First-principles data

According to PBEsol+D3(BJ), tetragonal Cd₄STe₃ (P4̄m2) (remark: doubtful: it includes the strain energy of another functional's geometry) has an enthalpy of formation of -0.31 eV/atom.

At the MACE-MPA-0 (machine-learned potential) level, Hf3VCN3 (I4mm) shows an elastic constant C44 of 138.6 GPa, a Voigt-Reuss-Hill Poisson ratio ν_VRH of 0.252, a longitudinal sound velocity vl (polycrystalline) of 6.319 km s⁻¹, an aggregate shear-wave velocity VS of 3.640 km s⁻¹ and an elastic Debye temperature θD of 536.3 K.

According to MACE-MPA-0 (machine-learned potential), rhombohedral CuAlTi₂O₆ (R3) has a bulk modulus B0 of 189 GPa.

At the DFT (PBE) level, W3Mo5N8 (Cm) (+2% biaxial strain in the (001) plane) shows a lattice constant a of 10.15 angstrom, a unit cell dimension b of 5.862 angstrom, a c lattice constant of 5.627 angstrom, a mass density of 11.35 g/cm3, a mean nearest-neighbour distance of 2.168 angstrom and a shortest W–neighbor distance in the first coordination shell of 2.139 angstrom.